DFT (r2SCAN) predicts that CdHg₃Se₃Te (Amm2, #38) has a formation energy from the elements of -0.34 eV atom⁻¹.
DFT (r2SCAN) predicts that LaRuIrAsP (C222, #21) has an electronic density of states near the Fermi level (within about 0.4 eV) of 0.465 states/eV per atom and an energy relative to the C2221 ordering of 6.651 meV per atom.
hybrid DFT (HSE06) predicts that Cs2Pt4SeS5 (Cm) has a mass density of 6.698 g/cm^3, an average nearest-neighbour interatomic distance of 2.555 angstrom, a lattice parameter a of 12.45 angstrom, a lattice constant b of 7.108 angstrom, a c-axis length of 8.426 angstrom and a conventional unit-cell parameter β of 121.3 degrees.
GFN1-xTB (tight binding) predicts that Ti3HfC4 (Cmmm) (-2% biaxial strain in the (001) plane) has an energy relative to the unstrained structure of 12.08 meV per atom and an average in-plane stress (tensile positive) of -9.671 GPa.
DFT-PBEsol predicts that AuSnSb (P-43m) (remark: doubtful) has an electronic density of states near the Fermi level (within about 0.4 eV) of 0.336 states/eV per atom.
WC predicts that Mn₂FePtPd₂ (P4mm, #99) (remark: not the ground state) has an electronic density of states near the Fermi level (within about 0.2 eV) of 0.621 states/eV per atom, a spin polarization near EF of -42.88 % and a max. atomic spin moment ms of 3.644 μ_B.
DFT (r2SCAN) gives BaSc₂Te₄O₁₂ (P-1, #2) a mean atomic volume of 16.9 Å³/atom.
PET-OMat-S (machine-learned potential) gives HfFeAuSi₂ (I-4m2, #119) a stiffness matrix element C11 of 115.4 GPa, a stiffness matrix element C12 of 170.7 GPa, a stiffness matrix element C13 of 113.1 GPa, a stiffness matrix element C33 of 274.4 GPa and a stiffness matrix element C44 of 49.85 GPa.
DFT-PBEsol gives Y₂Co₅P₂ (P4/mmm, #123) a formation energy from the elements of -0.62 eV atom⁻¹.
PET-OMat-S+D3(BJ) (machine-learned potential) predicts that SnSi₃Sb₄S₄ (P1, #1) has a lowest ω_opt(Γ) (< 0 if imaginary) of 44.19 cm^-1.
DFT (r2SCAN) predicts that Ag₂AuSb₄ (C2/m, #12) (lattice fixed to that of Ag₂AuIn₄) has a calculated band gap of 0.00 eV.
DFT-PBEsol predicts that Ti₃PtO (Pm-3m, #221) has a K0 of 208 GPa.